Calculations on scandium niobate (ScNbO4) (space group Cmmm, orthorhombic) with r2SCAN yield a distance to the next valence band of 0.51 eV.
Calculations on CsSbSe2 (space group P21/c, monoclinic) with r2SCAN+rVV10 yield a distance to the next valence band of 0.00 eV.
With r2SCAN+rVV10, we obtain for TlBaPS4 (space group P21/m) a distance to the next valence band of 0.08 eV.
Calculations on CuScS2 (space group R3m, rhombohedral) with r2SCAN yield a distance to the next valence band of 0.00 eV.
Calculations on LaBr2F (space group R3m, rhombohedral) with r2SCAN+rVV10 yield a distance to the next valence band of 0.19 eV.
With r2SCAN, we obtain for Pr5Si3N9 (space group Cmce) a distance to the next valence band of 0.00 eV.
Calculations on RbCoCr2O8 (space group P-1) with r2SCAN+U yield a distance to the next valence band of 0.13 eV.
Calculations on RbSnS4 (space group P21/c, monoclinic) with r2SCAN+rVV10 yield a distance to the next valence band of 0.03 eV.
With r2SCAN, we obtain for NaScAs2O7 (space group C2, monoclinic) a distance to the next valence band of 0.13 eV.
With r2SCAN, we obtain for Na2DyYS4 (space group P2/m, monoclinic) a distance to the next valence band of 0.00 eV.
With r2SCAN, we obtain for Ga3O3N (space group P-6, hexagonal) a distance to the next valence band of 0.31 eV.
With r2SCAN, we obtain for K2TiO2S (space group C2/c, monoclinic) a distance to the next valence band of 0.28 eV.
Calculations on LiLa(CO3)2 (space group C2/c, monoclinic) with r2SCAN yield a distance to the next valence band of 0.00 eV.
With r2SCAN, we obtain for Ac2CdOsO8 (space group P-1, triclinic) a distance to the next valence band of 0.08 eV.
Calculations on copper(I) sulfide (Cu2S) (space group R-3m, rhombohedral) with r2SCAN yield a distance to the next valence band of 0.00 eV.
Calculations on SrCdGeSe4 (space group Ama2, orthorhombic) with r2SCAN+rVV10 yield a distance to the next valence band of 0.08 eV.